PBEsol gives cubic LaSn₂TaO₆ [Fm3̄m] a mean electron effective mass of 0.26 m_e.
AM05 gives trigonal RbCdInCl₆ [P312] a mean electron effective mass of 0.65 m_e.